Within HSE, interstitial C near the interface of amorphous Al2O3 on amorphous InGaZnO4 (0.8 Å into the amorphous InGaZnO4 from interface 1, bonded to 1 Ga + 1 O at charge +2, Fermi level at the VBM of amorphous InGaZnO4, against graphite) (remark: one site in one model; not converged with the cell's size; not checked against measurements) is found to have an E^f (q = +2) of -2.81 eV.
Within r²SCAN, an O atom (bonded to 1 Ga and 3 Zn; 3.82 Å from the defect) at an O vacancy holding one H (charge -1; as H on metal; the missing O was bonded to 2 Ga and 1 Zn; nearest metals Zn at 1.8 Å, Ga at 1.9 Å, Ga at 2.1 Å, Zn at 2.7 Å and Ga at 3.4 Å) in amorphous Ga-Zn-O with Ga:Zn = 1:2 (remark: such values missed their lab check; a learned potential made the glass; metals trap two of the electrons, and in HSE06 such forms are almost never as stable as charge +1) is found to have a ¹⁷O quadrupolar coupling constant C_Q of 2.33 MHz and an EFG asymmetry parameter η of 0.45.
Within r²SCAN+rVV10//rev-vdW-DF2, the reaction Co(EtCp)* → Co* + (EtCp)* on Co/Si-terminated CoSi2(110) (remark: this method puts whole depositions too far uphill) is found to have a reaction energy with each species adsorbed separately of -0.31 eV.
Within TASK, an S vacancy with added 2 F near the interface of amorphous HfO2 on monolayer MoS2 (1.5 Å into the monolayer MoS2 from interface 1) (remark: one site in one model; one charge is only metastable; the defect moves or rebonds away from this site; includes a wider rearrangement of the stack; involves a charge at which the stack's own anions bond to each other; the same calculation in HSE06 missed its lab check) is found to have a trap level E_t(+2/0) measured from E_V of the MoS2 monolayer of -0.09 eV.
Within transition-state theory on ωB97M-V//r²SCAN+rVV10 with a CCSD(T) cluster correction, the etch step (*NH)3SiF + HF(g) + HF(g) → (*NH)2SiF2 + *NH2 + HF(g) (HF breaking the Si-N back bond, with a second HF as the proton's relay; NH in place of three of the site's O neighbours) on α-cristobalite SiO2(101) with 4.9 single Si-OH groups per nm² (cell area 1.63 nm²) (remark: r2SCAN+rVV10 missed its lab check on barriers; a higher saddle may lie on the way; the saddle covers only a later part of the step) is found to have a log10 k_ads→TS (s⁻¹) at 25 °C, adsorbed state as reactant of 4.6, a log10 k_ads→TS (s⁻¹) at 250 °C, adsorbed state as reactant of 8.0 and a log10 k_ads→TS (s⁻¹) at 600 °C, adsorbed state as reactant of 9.8.
Within HSE, a missing Si atom near the SiO2/4H-SiC(1-100) interface (1.1 Å into 4H-SiC from interface 2, site bonded to 3 C + 1 O) (remark: one site in one model; the defect moves or rebonds away from this site; this method missed its lab check) is found to have a Franck–Condon level for +2 → +1 above the valence band top of 4H-SiC of 1.78 eV, a lattice relaxation energy following the vertical +2 → +1 transition of 0.42 eV, a Franck–Condon level for +1 → +2 above the valence band top of 4H-SiC of 0.77 eV, a lattice relaxation energy following the vertical +1 → +2 transition of 0.58 eV and a mass-weighted displacement ΔQ between charge states +2 and +1 of 0.9 amu^½ Å.
A Se substitutional on O (SeO) in monoclinic hafnium dioxide (charge +3, spin 1/2, on the O site with 3 Hf at a mean 2.08 Å, about C1 symmetry, nucleus: Se with 2 O at 1.93 to 1.98 Å and 3 Hf at 2.55 to 2.83 Å, part of the defect and with the most spin) was studied in PBEsol on HSE06 geometries (remark: this charge is never the stable one), where its ∫(ρ↑ − ρ↓) dV over the atom's Voronoi cell equals 0.419 electrons.
Within r²SCAN+rVV10 on rev-vdW-DF2 geometries, an ordered monolayer of the amine C4H11N (R-NH2 → RNH2*, R = butyl) on clean copper (110) surface (Γ = 3.72 molecules nm⁻², 1/cell) (remark: not checked against measurements) is found to have a bare-substrate work function of 4.55 eV.
Within PBEsol ΔSCF on r²SCAN+rVV10 geometries, a C atom (in C2H3O2; bonded to 2 O and C) of the adsorbed product of the step OH* + AcOH → OAc* + H2O on hydroxylated rutile-phase SnO2(110) with 4.7 on-top OH and 4.7 bridging OH per square nanometre (adsorption density 0.78 nm⁻²) (remark: not checked against measurements; the product may have lower forms) is found to have a C 1s XPS chemical shift referenced to the C atom bonded to C and 2 O in the free AcOH molecule of -1.45 eV.
An O atom (bonded to 2 In, 1 Ga and 1 Zn at 1.96 to 2.47 Å) in a-InGaZnO4 (cooling rate 3 K/ps) (pristine structure from quench run 6) was studied in HSE06 on r²SCAN geometries (remark: such values missed their lab check; a learned potential made the glass), where its ¹⁷O quadrupolar coupling constant C_Q equals 5.87 MHz.
Within r²SCAN+rVV10, an F atom (bonded to Si of the surface; F-surface Si 1.58 Å; one of 2 alike) of the adsorbed product of the step WF5* → WF4* + F* (earlier: WF6 dissociates at its bond to F) on bare β-Si3N4 (0001) surface (adsorption density 0.67 nm⁻²) (remark: the surface is metastable, as it has a lower form; the product may have lower forms) is found to have a height relative to the topmost heavy atom of the surface before adsorption of 0.8 angstrom.
An O atom (bonded to 1 In and 2 Ga; 2.61 Å from the defect) at an O vacancy with one H 2.6 Å away (charge -1; as H on metal; the missing O was bonded to 1 In and 2 Ga; the metals nearest to the vacant site are Ga at 1.4 Å, In at 1.9 Å, Ga at 2.1 Å, Zn at 3.1 Å and Ga at 3.4 Å) in In-Ga-Zn oxide (amorphous, 1:4:1 metal atomic ratio) was studied in HSE06 on r²SCAN geometries (remark: such values missed their lab check; a learned potential made the glass; metals trap two of the electrons, and in HSE06 such forms are almost never as stable as charge +1), where its ¹⁷O quadrupolar coupling constant C_Q equals 6.44 MHz.
Within r²SCAN-D4/SMD//B3LYP-D4, the aqueous reaction SiF3(SiH(SiH3)2) + H2O2 → SiF3(OSiH(SiH3)2) + H2O (purely implicit solvation in pure water, undissociated molecules at 1 M) (remark: checked against only a few measurements) is found to have a free-energy change ΔG from reactants to products at 25 °C of -502.1 kJ mol⁻¹.
Within r²SCAN on HSE06 geometries, a La substitutional on Al adjacent to a Mg substitutional on Al (LaAl–MgAl) in alpha-aluminium oxide (charge 0, spin 1/2, about C1 symmetry, nucleus: O with 4 Al at 1.86 to 1.99 Å, 2.74 Å from the atom with the most spin) is found to have a ¹⁷O quadrupole coupling constant of 2.18 MHz and a ∫(ρ↑ − ρ↓) dV over the atom's Voronoi cell of 0.025 electrons.
Y diffusion by exchange with a vacancy in trigonal tantalum hemicarbide (P-3m1) (substituting for Ta, as a complex with a vacant Ta site) was studied in r²SCAN, where its magnetic moment of Y in the lowest-energy state equals 0.11 μ_B, its relaxation volume in the lowest-energy state equals 4.1 Å3, its shortest Y-C distance in the lowest-energy state equals 2.38 angstrom and its shortest Y-Ta distance in the lowest-energy state equals 2.99 angstrom.
Within r²SCAN, interstitial H in non-crystalline In-Ti oxide of metal ratio In:Ti = 5:1 (remark: a learned potential made the glass; not checked against measurements; the RPA puts such levels lower in energy; single trapped electrons weren't searched, and may be lower in hybrids; some of its traps are shallow in r2SCAN, and may ionise in a larger cell) is found to have a standard deviation over sites of the Fermi level at which charge states +1 and -1 have equal formation energy of 0.23 eV and a SD of the (+1/-1) CTL over sites, with any downhill hop taken in both charge states of 0.23 eV.
Within r²SCAN, the 21 O atoms (those within 4 Å of the defect) at an O vacancy with one H 3.8 Å away (charge -1; as H on metal; the missing O was bonded to 1 Ga and 2 Zn; the metals nearest to the vacant site are In at 1.6 Å, In at 1.8 Å, Zn at 1.9 Å, Zn at 3.5 Å and In at 3.6 Å) in In-Ga-Zn oxide (amorphous, 5:1:3 metal atomic ratio) (remark: not checked against measurements; a learned potential made the glass; it may ionize in a larger cell; metals trap two of the electrons, and in HSE06 such forms are almost never as stable as charge +1; without the cell's charged background, about 0.2 eV higher per unit of positive charge) is found to have an average initial-state O 1s core-level binding energy shift relative to the same atoms in the defect-free structure of -0.12 eV.
Within rev-vdW-DF2, O* on Rh(111) with 6.0 pre-adsorbed P* per nm² (A = 1.01 nm²) is found to have a Bader charge on the adsorbate (net) of -1.30 e, an adsorption-induced work function change of 0.53 eV and a top harmonic vibrational frequency of the adsorbed species of 967 cm-1.
A Sc substitutional on Al adjacent to a H interstitial (Sc_Al–H_i) in wurtzite aluminum nitride (P6_3mc) (spin-polarized, total moment 1 μB at charge state 0 and 0 μB at charge state -1) was studied in HISS (remark: one charge is never the lowest (negative U)), where its mass-weighted displacement ΔQ between charge states 0 and -1 equals 1.49 amu^½ Å and its largest single-atom relaxation between charge states 0 and -1 equals 0.29 angstrom.
A N substitutional on As adjacent to a H interstitial (N_As–H_i) in cubic gallium(III) arsenide (spin-polarized, total moment 0 μB at charge state +1 and 1 μB at charge state 0) was studied in HSE, where its mass-weighted displacement ΔQ between charge states +1 and 0 equals 4.02 amu^½ Å and its largest single-atom relaxation between charge states +1 and 0 equals 0.44 angstrom.
An O atom (bonded to Ru, and to Si of the surface; one of 2 alike) of intact adsorbed RuO4 on Si(110) with a full monolayer of H, one bound to each top Si atom (adsorption density 0.80 nm⁻²) was studied in r²SCAN ΔSCF on r²SCAN+rVV10 geometries (remark: not checked against measurements; at best metastable, as a reacted form is lower; a bond of the surface opens), where its O 1s CLS in the initial-state approximation, relative to O bonded to Ru in isolated RuO4 molecules equals -1.93 eV.
An O atom (neighbours Ga at 1.83 Å (which has 4 O), Ga at 1.87 Å (4 O), Zn at 1.97 Å (4 O); 2.84 Å from the defect) at an O vacancy holding one H (charge +1; as H on metal; the missing O was bonded to 3 Ga; nearest metals Ga at 1.8 Å, Ga at 1.9 Å, Ga at 2.9 Å, Ga at 3.5 Å and Zn at 3.5 Å) in amorphous Ga-Zn-O with Ga:Zn = 2:1 was studied in LAK on r²SCAN geometries (remark: such values missed their lab check; a learned potential made the glass; the sign means little, as η is near 1), where its ¹⁷O quadrupolar coupling constant C_Q equals 5.30 MHz and its EFG asymmetry parameter η equals 0.95.
Within ωB97M-V/SMD//B3LYP-D4 with 12 explicit outer waters, aqueous [Sn(C2O4)2]²⁻ (seesaw, singlet, ligand bound by 4 carboxyl O; ligand, in any protonation state: oxalate) is found to have a total IAO charge of the explicit outer hydration shell of -0.40 e.
Within harmonic transition-state theory on rev-vdW-DF2, H2O* dissociation to OH* and H* on the Mo(321) surface at a Cp precoverage of 2.4 nm⁻² (A = 1.67 nm²) (remark: this method missed its lab check on clean surfaces' barriers; the layer rearranges into a lower form than its reference; the layer has a lower arrangement that the search missed) is found to have a log10 of the backward rate constant in site⁻¹ s⁻¹ at 300 °C and unit coverages of -3.9.